SrFe2Se4 (I4/m), +2.4% biaxial strain in the (001) plane by hybrid DFT (HSE06) -> electronic density of states near the Fermi level (within about 0.2 eV) 0.238 states/eV per atom, spin polarisation in the vicinity of the Fermi level 100 %, largest atomic spin magnetic moment 2.874 Bohr magnetons
Pd6TaSc (#65) by PET-OMat-S (machine-learned potential) -> ΔHf -0.69 eV per atom